Simulation summary

Formula & Symmetry & Functional & Result \\
\hline
half-Heusler MgCuSb & F-43m & PBEsol with spin–orbit coupling & intraband plasma frequency Ω$_p$ 2.7 eV; rms Fermi velocity 0.63 ×10⁶ m/s; logarithmic average phonon frequency ω$_{log}$ 13 meV; ħω̄_2 17 meV; product λ⟨ω²⟩ of electron-phonon coupling strength and mean-square phonon energy 38 meV²; phonon energy at which the cumulative electron-phonon coupling λ(ω) reaches half its total 15 meV \\
hexagonal RhMgB & P6$_2$22 & DFT-r2SCAN & plasma energy ħω_p along a 2.2 eV; plasma energy along the c axis 1.7 eV \\